DFT results

compound & case & theory & remark & defect level (+2/+1) above E$_V$ of 4H-SiC [eV] \\
\hline
C vacancy near the interface of SiO2 on 4H-SiC(11-20) & 0.8 Å into the 4H-SiC from interface 2, at a site bonded to 1 O + 3 Si & HISS & one site in one model; a metastable level in HSE06; the defect moves or rebonds away from this site; the same calculation in HSE06 missed its lab check & 2.66 \\